DFT results

Formula & Symmetry & Theory & Result \\
\hline
HgSn$_3$Te$_3$Se & #38 & WC & density of states within about 0.2 eV of the Fermi level 0.071 states/eV per atom \\
Mo$_2$InGaO$_6$ & #6 & PBEsol+SOC & density of states within about 0.2 eV of the Fermi level 0.341 states/eV per atom; largest spin moment on one atom 1.839 μB; largest orbital moment on one atom, in size 0.094 μB \\